Calculated properties

initially bare hexagonal La2O3(0001), after adsorbing 11.6 HCl per nm² (1.20 nm² cell) was studied in r2SCAN+rVV10 (remark: a rebuilt layer, which a real surface needn't reach; from a provisional projection), where its initial-state average ICOHP of the back bonds to La left unbroken, for surface O that gains 1 added H neighbours equals -3.24 eV and its mean ICOHP of the intact O–La back bonds after modification, for surface O bonded to 1 added H equals -2.55 eV.